Simulation summary

bond scission in Ni(PF₃)₄* to give Ni(PF₃)₃* and PF₃* on the NiSi(111) slab terminated by Ni and Si and precovered with silicon at 13.0 atoms/nm², A = 1.54 nm²
functional: RPBE//rev-vdW-DF2
remark: the surface itself rearranges; the search may have missed a lower arrangement of the layer
Ea,rev (from separately adsorbed products): 0.85 eV
ETS relative to the gas-phase reactant: 1.37 eV

Si₂H₆* → 2 SiH₃* on F-precovered Mo(110) (7.1 F/nm²), A = 1.12 nm²
functional: optB88-vdW//rev-vdW-DF2
remark: the same calculation in rev-vdW-DF2 missed its lab check on clean surfaces' barriers; the layer rearranges into a higher form than its reference, and a lower one may exist; an adsorbed state may be short-lived; further bonds break past the saddle
Ea,rev (from separately adsorbed products): 0.93 eV

reaction H2* → 2 H* on Ru(0001) precovered with 2.5 chd per nm², 1.59 nm² cell, chd: 1,3-cyclohexadiene
functional: optB88-vdW//rev-vdW-DF2
remark: the same calculation in rev-vdW-DF2 missed its lab check on clean surfaces' barriers
Ea,rev (from separately adsorbed products): 0.72 eV
ETS relative to the gas-phase reactant: -0.17 eV

decomposition of RuF₄* to RuF₃* + F* over aluminum-terminated RuAl(100) with preadsorbed carbon (7.4 atoms/nm²), A = 1.07 nm²
functional: RPBE//rev-vdW-DF2
remark: the surface itself rearranges; the layer rearranges into a lower form than its reference; the layer has a lower arrangement that the search missed; the search may have missed a lower arrangement of the layer; further bonds break past the saddle
Ea,rev (from separately adsorbed products): 0.55 eV